DFT results

Calculations on CaHfO2S (P4/mmm) with WC yield an electron band mass of 0.44 m0.
Calculations on Ti3SiO8 (R-3) with HSE06 yield a calculated band gap of 2.80 eV.